We ran r²SCAN with semicore states on the 90 O atoms in amorphous Ga-Zn oxide (Ga:Zn = 1:1) (defect-free, quenched sample 1) (remark: such values missed their lab check; a learned potential made the glass) and found that its mean absolute ¹⁷O quadrupolar coupling constant C_Q over all sites is 4.23 MHz, its site-averaged magnitude of the ¹⁷O NMR quadrupolar coupling C_Q (55 sites with 3 metal atoms in the first coordination shell) is 5.09 MHz and its site-averaged magnitude of the ¹⁷O NMR quadrupolar coupling C_Q (33 sites with 4 metal atoms in the first coordination shell) is 2.77 MHz. When an O atom (bonded to 1 In, 1 Ga and 1 Zn; 2.92 Å from the defect) at an O vacancy (charge +2; the missing O was bonded to 2 In, 1 Ga and 1 Zn; nearest metals In at 2.1 Å, Ga at 2.2 Å, Zn at 2.5 Å, Zn at 3.6 Å and In at 3.6 Å) in amorphous InGaZnO_x (In/Ga/Zn molar ratio 1/3/2) is calculated with r²SCAN (remark: such values missed their lab check; a learned potential made the glass), the C_Q (e²qQ/h) of ¹⁷O is 3.77 MHz and the EFG tensor asymmetry is 0.39. When interstitial H at the coincidence interface of tetragonal MoSi2(110) with bcc Ta(110) (Γ = 1/1.06 atoms/nm², 3:7 interface supercell, twisted by 24.7°, Ta lattice strained 1.4% and -3.1%) is calculated with RPBE (remark: the same calculation in r2SCAN missed its lab check; an idealized interface, with no sites tried inside the Ta; the conductor would break within itself first), the Rice-Wang strengthening energy per solute atom (positive = strengthening, negative = embrittling), solute remaining on the Ta surface is -0.64 eV. We ran B2GP-PLYP-D3(BJ)//ωB97X-D3(BJ) on the gas-phase ion-pair formation e⁻ + HfF4(PMe3) → HfF4⁻ + PMe3⁺ + e⁻ (remark: not checked against measurements) and found that its thermodynamic threshold (T = 0 K) is 8.30 eV. We ran BEEF-vdW + harmonic transition-state theory on rescaled rev-vdW-DF2 geometries and vibrations on outward C diffusion at Rh(110) (1.6 C atoms/nm², from the lowest-energy site at a depth of 2.15–4.3 Å to the lowest-energy site within 2.15 Å below the surface) and found that its log10 k (k in s⁻¹) at 200 °C is -2.9, its log10 k (k in s⁻¹) at 300 °C is -0.1 and its log10 k (k in s⁻¹) at 400 °C is 1.9. We ran r²SCAN+rVV10 on the reaction Si-C + HCl → Si-Cl + H-C of one molecule with one Si-C bond in organosilicate glass (SiCOH) with 25% of its bridges as Si-CH2-Si (Si32C16O48H32 model) (one site picked for a low-lying TS, d(Si–C) = 1.87 Å, attacked Si bound to 2 O + 2 C, leaving C to 2 H + 2 Si, ∠Si–C–X = 108°, 108°, 120°) (remark: this method missed its lab check on reaction energies; the glass is a bond-switching model) and found that its reaction free energy ΔG (T = 25 °C, p = 1 bar for each gas) is 0.58 eV, its reaction free energy ΔG (T = 400 °C, p = 1 bar for each gas) is 1.14 eV and its reaction free energy ΔG (T = 900 °C, p = 1 bar for each gas) is 1.88 eV. When a Zn atom (bonded to 4 O and 1 H; to 6 O without the defect; 1.80 Å from the defect) at interstitial H (charge -1; as H on metal; nearest metals Ga at 1.8 Å, Zn at 1.8 Å, Zn at 2.0 Å, Ga at 2.7 Å and In at 3.5 Å) in a-InGaZnO4 (cooling rate 270 K/ps) is calculated with r²SCAN (remark: such values missed their lab check; a learned potential made the glass; usually not the lowest form at this charge), the C_Q (e²qQ/h) of ⁶⁷Zn is 20.3 MHz and the EFG tensor asymmetry is 0.84. We ran r²SCAN+rVV10 on a W atom (bonded to 6 C) of intact adsorbed W(CO)6 on bare TiN(100) (coverage 0.86 per nm²) and found that its W-C bond length (min) is 1.97 angstrom, its length of the longest tungsten–carbon bond is 2.23 angstrom and its height above the topmost non-hydrogen atom of the adsorbate-free surface is 3.5 angstrom. When Fe on Si's site in β-Si3N4 in P63/m (charge 0, spin 2, about Cs symmetry, nucleus: N with 2 Si at 1.73 to 1.74 Å and 1 Fe at 1.81 Å, 1.81 Å from the atom with the most spin) is calculated with r²SCAN on HSE06 geometries (remark: the ground state is unsure), the integrated spin magnetization in the atom's Voronoi volume is 0.048 electrons. When the etch step (*Ge)SiCl3 + Cl(g) → *Ge• + SiCl4(g) (Cl• breaking the last Si-Ge back bond, from the Si side; once the site has reacted with 2 Cl2; Ge in place of three of the site's Si neighbours) on Si(100)-(2×1):Cl with one Cl on each dimer atom (A = 1.18 nm² per surface cell) is calculated with r²SCAN+rVV10 (remark: includes the strain of a crowded layer), the ZPVE correction to the activation barrier from the adsorbed state is -0.01 eV. We ran rev-vdW-DF2//r²SCAN+rVV10 on the removal of one surface atom as MgF2(g) on initially bare MgO(100), after replacing 8.5 O per nm² by 2 F each (1.41 nm² cell) (remark: not checked against measurements; a rebuilt layer, which a real surface needn't reach; an upper bound) and found that its removal energy at the easiest site found, with any ligands taken from the surface is 4.38 eV. When Al(Me-amd) adsorbed on Ru(0001) (Me-amd: N,N'-dimethylacetamidinate) is calculated with rev-vdW-DF2, the minimum adsorbate–surface Al–Ru distance is 2.42 angstrom, the minimum adsorbate–surface N–Ru distance is 2.16 angstrom, the minimum adsorbate–surface C–Ru distance is 2.22 angstrom, the Al-N bond length of the adsorbed species is 1.94 angstrom, the longest C-N bond length in the adsorbate is 1.48 angstrom and the Al-C bond length of the adsorbed species is 2.51 angstrom. When Re/1H-MoS2 free-standing monolayer with two adjacent top-face S monovacancies (one Re atom) is calculated with RPBE on r²SCAN+rVV10 geometries (remark: the same calculation in r2SCAN+rVV10 missed its lab check), the ETS for penetration vs. adatom on the pristine sheet is -0.04 eV. When a Ga atom (bonded to 4 O; to 5 O without the defect; 2.26 Å from the defect) at an O vacancy (charge 0; the missing O was bonded to 4 Ga; nearest metals Ga at 1.5 Å, Ga at 1.8 Å, Ga at 2.3 Å, Ga at 2.3 Å and Ga at 3.4 Å) in non-crystalline Ga2O3 is calculated with r²SCAN (remark: such values missed their lab check; a learned potential made the glass), the ⁷¹Ga quadrupolar coupling constant C_Q is 19.2 MHz and the EFG tensor asymmetry is 0.57. When the aqueous cleavage of the Si-N bond of Si(NHSiH3)3-NH2 (a cluster model of silicon nitride) by water (helped by NH3) (3 further explicit waters, etchant at 1 mol/L, associative path) is calculated with ωB97M-V/SMD//B3LYP-D4 (remark: this method missed its lab check; the change with temperature is unreliable; ωB97M-V's Si-N barriers are far below those from measured etch rates), the Gibbs free energy of activation ΔG‡ at 80 °C for the greatest climb from the reactants or any previously reached minimum is 80.9 kJ/mol and the lg(k/s⁻¹) per bond from Eyring theory at 80 °C and c(etchant) = 1 mol/L is 0.9. We ran GGA-PBEsol on anatase TiO2 with 4 F for O and 1 Ti vacancy in 16 formula units (lowest arrangement found, stress-free, space group C2, the ideal anatase cell's axes a ≤ b) (remark: the same calculation in r2SCAN+rVV10 missed its lab check) and found that its frequency of the a-polarised soft phonon is 247 1/cm, its frequency of the b-polarised soft phonon is 247 1/cm, its soft-mode frequency ωs in the c direction is 319 1/cm, its a-axis soft-mode contribution normalized to the a-axis ionic dielectric constant is 0.15, its fractional soft-mode contribution to ε_ion along b is 0.15 and its soft-mode dielectric strength normalised to the sum over all polar phonons (E ∥ c) is 0.36.